{"formula": "β-Si3N4(0001) surface terminated with 6.0 NH2 and 6.0 NH per nm²", "case": "band of the rock of CH3 bonded to Si (the higher in wavenumber of 2 such; 2 modes per cell) at the reacting site after the step N-H* + SiMe3(NMe2) → N-SiMe2(NMe2)* + CH4, cell area 1.5 nm²", "xc": "r²SCAN+rVV10", "remark": "such values missed their lab check in r2SCAN+rVV10; the product may have lower forms", "harmonic wavenumber of the lowest mode in the band [cm⁻¹]": 844, "harmonic wavenumber of the highest mode in the band [cm⁻¹]": 855}